Simulation summary

Calculations on Rh on Cd's site in Mg3CdTe4 [P-43m] (an ordered alloy) with r²SCAN+rVV10 (remark: the spin is unsure) yield an on-site magnetic moment of Rh in the 0 charge state, integrated over the PAW sphere of 1.77 Bohr magnetons and an on-site magnetic moment of Rh in the -1 charge state, integrated over the PAW sphere of 1.40 Bohr magnetons.